## OH-terminated α-cristobalite SiO2(101) bearing 4.9 single Si–OH groups per square nanometer, C atom (in C4H12NO3Si; bonded to 3 H and Si) of the adsorbed product of the step O-SiMe2(NMe2)* + O3 → O-SiMe(NMe2)(CH2-OOOH)* (earlier: SiMe2(NMe2)2 binds at O-H and loses NMe2 as HNMe2), adsorbed at a surface density of 0.61 × 10¹⁴ per cm²
r²SCAN+rVV10 results
remark: the product may have lower forms
r(C-H): 1.09 Å
r(C-Si): 1.85 Å
z coordinate relative to the highest non-hydrogen atom of the slab without adsorbate: 2.6 Å